Q: What does Stillinger-Weber (force field) give for tetragonal Zn₃S₂Te in I4̄m2 (+3.6% biaxial strain parallel to (001))?
A: The strain energy Es is 22.77 meV atom⁻¹ and the average in-plane normal stress (+ tensile, − compressive) is 4.202 GPa.

Q: What does r²SCAN give for A15 V3Ir in Pm-3n (+3.6% biaxial strain in the (111) plane, other dimensions held)?
A: The avg. NN distance rNN is 2.501 Å, the d_min(V–first shell) is 2.435 Å and the maximum first-shell V–neighbour separation r_max is 3.014 Å.

Q: What does TASK give for orthorhombic CaNiOS in Cmc2₁?
A: The density of electronic states g(E) within roughly 0.4 eV on either side of the Fermi level is 0.802 states/eV per atom.

Q: What does r²SCAN give for trigonal Ta₂TiSi₂C₅ in P3m1 (-3% biaxial strain parallel to (112̄0))?
A: The cell volume per atom is 12.0 Å^3/atom.

Task: estimate the rVV10 result for cubic RbPN₂ in Fd3̄m.
Answer: B0 167 GPa

Q: What does WC give for trigonal BaCdO₂ in P3₁21?
A: The electron effective mass m* is 0.39 m_e.

Task: estimate the OFR2 result for tetragonal W₂IrPt in I4/mmm.
Answer: density of electronic states g(E) within roughly 0.2 eV on either side of the Fermi level 0.584 states/eV per atom, avg. Fermi velocity vF 5.190 10⁵ m/s and relative energy vs. the Pmm2 polymorph 48.81 meV atom⁻¹

Task: estimate the r2SCAN+D3(BJ)-ATM result for orthorhombic AgGeNO in Pmc2₁.
Answer: hole conductivity effective mass (directional harmonic mean) 0.919 m_e and highest zone-center phonon frequency of the computed cell 894.6 1/cm

Task: estimate the MACE-MPA-0 (machine-learned potential) result for PbSb2O6 in C2/m (on the lattice of PbV2O6) (remark: doubtful: it relaxed to a cell whose proportions differ from the given one's by over 8%; without LO-TO splitting).
Answer: highest Γ-point phonon frequency 757 1/cm

Q: What does WC give for cubic ScNbV₄ in F4̄3m?
A: The ΔHf is 0.12 eV per atom.

Task: estimate the HSE06 result for Cr2Ni3Pt3 in Fmmm (remark: doubtful: the cell isn't fully relaxed).
Answer: computed band gap Eg 0.00 eV

Q: What does MS-B86bl give for cubic Sr₂ZrFeO₆ in Fm3̄m?
A: The density of electronic states g(E) within roughly 0.2 eV on either side of the Fermi level is 0.391 states/eV per atom, the spin polarization around the Fermi energy is -100 % and the largest local magnetic moment (spin contribution) is 1.664 μB.

Task: estimate the r2SCAN+D3(BJ)-ATM result for monoclinic BiSbAlS₄Br in Cm (-2.4% biaxial strain parallel to (001)).
Answer: strain energy Es 8.089 meV atom⁻¹ and average in-plane normal stress (+ tensile, − compressive) -2.299 GPa

Q: What does r²SCAN give for ScRuCo2C in P4/mmm (+1% biaxial strain in the (001) plane)?
A: The net magnetic moment μ is 0.33 μB per atom.

Task: estimate the HSE06 result for LaLu2In3 in P4/mmm (remark: without LO-TO splitting).
Answer: highest Γ-point phonon frequency 124 1/cm

Q: What does LDA give for Y3Te2Se in P-3m1?
A: The ΔHf is -1.60 eV per atom.